DFT results

orthorhombic TiTa6W5 (space group Immm); GGA-PBEsol; volume per atom 17 Å3/atom
tetragonal Ca4AuBi3 (space group P4/mmm); GGA-PBEsol; near-Fermi-level density of states (DOS, window half-width ≈ 0.4 eV) 0.328 states/eV per atom
HfPtCuIn (space group F-43m), (110) surface, 9.1 Å film; DFT-LDA (remark: doubtful: it includes the strain energy of another functional's geometry); specific surface energy 2.0 J/m2
Mn3Pt (space group Pm-3m); WC; net magnetic moment μ 0.5 μ_B/atom
hexagonal CrRu3 (space group P-6m2); HSE06 hybrid DFT; near-Fermi-level density of states (DOS, window half-width ≈ 0.2 eV) 0.758 states/eV per atom; average band velocity magnitude at EF 5.613 10⁵ m/s
Sc3Co2In4 (space group P-6), Mn substituting for Co (6-fold site), 1 in 6; HSE06 hybrid DFT (remark: doubtful: it includes the strain energy of another functional's geometry); substitution energy E_sub 0.5 eV
orthorhombic HgSe(100) (space group Pmn21), film 9.8 angstroms in thickness; HSE06 hybrid DFT; specific surface energy -0.1 J/m2
monoclinic ordered GeS0.25Se0.5Te0.25 (space group Pm); rVV10; minimum optical phonon frequency ω_min at the Γ point (imaginary modes negative) 22.39 1/cm